{"compound": "reduced-density amorphous InGaZnO4 (ρ = 4.75 g cm⁻³)", "system": "O atom (bonded to 2 Ga and 1 Zn; 2.77 Å from the defect) at an O vacancy holding one H (charge -1; as H on metal; the missing O was bonded to 1 Ga and 3 Zn; nearest metals Ga at 1.7 Å, Zn at 1.8 Å, Zn at 2.1 Å, Ga at 3.7 Å and In at 3.7 Å)", "method": "LAK on r2SCAN geometries", "remark": "such values missed their lab check; a learned potential made the glass; it may ionize in a larger cell; metals trap two of the electrons, and in HSE06 such forms are almost never as stable as charge +1", "¹⁷O quadrupolar coupling constant C_Q [MHz]": -4.64}